Simulation summary

With ωB97M-V//ωB97X-D3(BJ), we obtain for the gas-phase dissociation Si(NsBu2)⁺ → Si⁺ + NsBu2 (remark: not checked against measurements) an energy change on dissociation at 0 K of 6.12 eV.

With ωB97M-V//ωB97X-D3(BJ), we obtain for the unimolecular decomposition NbO2Br⁻ → O + NbOBr⁻ in vacuum (remark: not checked against measurements) an energy change on dissociation at 0 K of 7.37 eV.

With ωB97M-V//ωB97X-D3(BJ), we obtain for the gas-phase dissociation ReOF⁻ → ReO + F⁻ (remark: not checked against measurements; a ground state's spin is unsure; lacks the spin-orbit correction) an energy change on dissociation at 0 K of 4.65 eV.

With ωB97M-V//ωB97X-D3(BJ), we obtain for the gas-phase dissociation BMeI2⁻ → BMeI + I⁻ (remark: not checked against measurements) an energy change on dissociation at 0 K of 1.26 eV.

Calculations on the gas-phase dissociation Ir(OMe)2⁺ → Ir(OMe)⁺ + OCH3 with ωB97M-V//ωB97X-D3(BJ) (remark: not checked against measurements; unsure, as CCSD(T) disagrees) yield an energy change on dissociation at 0 K of 4.25 eV.

Calculations on the gas-phase dissociation Ru(dmae)2⁻ → Ru(dmae)⁻ + dmae (dmae: 2-dimethylaminoethoxo) with ωB97M-V//ωB97X-D3(BJ) (remark: not checked against measurements) yield an energy change on dissociation at 0 K of 4.94 eV.

Calculations on the gas-phase dissociation MoO2Cl(NEtMe)⁻ → MoOCl(NEtMe)⁻ + O with ωB97M-V//ωB97X-D3(BJ) (remark: not checked against measurements) yield an energy change on dissociation at 0 K of 6.64 eV.

With ωB97M-V//ωB97X-D3(BJ), we obtain for the gas-phase dissociation HfCpF⁺ → HfCp + F⁺ (remark: not checked against measurements) an energy change on dissociation at 0 K of 17.83 eV.

Calculations on the gas-phase dissociation Ti(CF3)(OMe)3⁻ → Ti(OMe)3⁻ + CF3 with ωB97M-V//ωB97X-D3(BJ) (remark: not checked against measurements) yield an energy change on dissociation at 0 K of 3.73 eV.

With ωB97M-V//ωB97X-D3(BJ), we obtain for the splitting of AlH2(NCO)⁺ in vacuum into neutral AlH2 and the NCO cation (remark: not checked against measurements) an energy change on dissociation at 0 K of 6.52 eV.

With ωB97M-V//ωB97X-D3(BJ), we obtain for the splitting of Si(CF3)Cl3⁺ in vacuum into neutral SiCl3 and the CF3 cation (remark: not checked against measurements) an energy change on dissociation at 0 K of 1.79 eV.

With ωB97M-V//ωB97X-D3(BJ), we obtain for the La(NH2)2⁺ + NH2 dissociation channel of isolated La(NH2)3⁺ (remark: not checked against measurements) an energy change on dissociation at 0 K of 1.25 eV.

With ωB97M-V//ωB97X-D3(BJ), we obtain for the gas-phase dissociation ScEtCl2⁺ → ScEtCl⁺ (rearranged) + Cl (remark: not checked against measurements) an energy change on dissociation at 0 K of 3.01 eV.

Calculations on the gas-phase dissociation PtO(OH)2⁻ → PtO(OH)⁻ + OH with ωB97M-V//ωB97X-D3(BJ) (remark: not checked against measurements) yield an energy change on dissociation at 0 K of 2.10 eV.

Calculations on the gas-phase reaction Co(CO)(NO)⁻ → Co(NO)⁻ + CO with ωB97M-V//ωB97X-D3(BJ) (remark: not checked against measurements; unsure, as CCSD(T) disagrees; spin-contaminated) yield an energy change on dissociation at 0 K of 1.81 eV.

With ωB97M-V//ωB97X-D3(BJ), we obtain for the gas-phase reaction Pt(OH)2⁻ → Pt(OH)⁻ + OH (remark: not checked against measurements) an energy change on dissociation at 0 K of 4.23 eV.

With ωB97M-V//ωB97X-D3(BJ), we obtain for the gas-phase dissociation Se(NH2)(NEtMe)⁺ → Se(NH2) + NEtMe⁺ (rearranged) (remark: not checked against measurements; the ion is at best metastable) an energy change on dissociation at 0 K of -0.23 eV.

With ωB97M-V//ωB97X-D3(BJ), we obtain for the gas-phase dissociation GeF4(OMe2)⁻ (in loosely held pieces) → GeF3(OMe2)⁻ (as loosely held pieces) + F (remark: not checked against measurements) an energy change on dissociation at 0 K of 2.84 eV.

With ωB97M-V//ωB97X-D3(BJ), we obtain for the HfF2⁺ + OH dissociation channel of isolated HfF2(OH)⁺ (remark: not checked against measurements) an energy change on dissociation at 0 K of 5.80 eV.

Calculations on the gas-phase dissociation Si(NH2)3⁻ → Si(NH2)2 + NH2⁻ with ωB97M-V//ωB97X-D3(BJ) (remark: not checked against measurements) yield an energy change on dissociation at 0 K of 2.41 eV.

Calculations on the gas-phase dissociation GaMe2(AsH3)⁺ → GaMe2⁺ + AsH3 with ωB97M-V//ωB97X-D3(BJ) (remark: not checked against measurements) yield an energy change on dissociation at 0 K of 0.81 eV.

With ωB97M-V//ωB97X-D3(BJ), we obtain for the gas-phase dissociation HfF4(thf)⁺ (in loosely held pieces) → HfF3(thf)⁺ + F (thf: tetrahydrofuran) (remark: not checked against measurements) an energy change on dissociation at 0 K of 2.32 eV.

With ωB97M-V//ωB97X-D3(BJ), we obtain for the gas-phase dissociation SnCl3(NHMe)⁺ → SnCl2(NHMe)⁺ + Cl (remark: not checked against measurements; the ion is at best metastable) an energy change on dissociation at 0 K of 2.58 eV.

Calculations on the gas-phase dissociation GeH2MeCl⁻ → GeHMeCl⁻ + H with ωB97M-V//ωB97X-D3(BJ) (remark: not checked against measurements; the ion is at best metastable; a dipole-bound anion wouldn't show in this basis) yield an energy change on dissociation at 0 K of 1.32 eV.